Calculations on AlBN2 (P3m1) (P = 4 GPa) with PBE yield an electron effective mass of 0.50 m_e.
With PBEsol, we obtain for HfZr2SnO8 (P-4m2) an electron effective mass of 0.45 m_e.
Calculations on YLaNa2O4 (C2/m) (-3% uniaxial deformation along [100]) with PBE yield an electron effective mass of 0.46 m_e.
Calculations on BaSiF6 (barium fluosilicate) (P2/m) (lattice fixed to that of BaTiF6) with r2SCAN yield an electron effective mass of 0.56 m_e.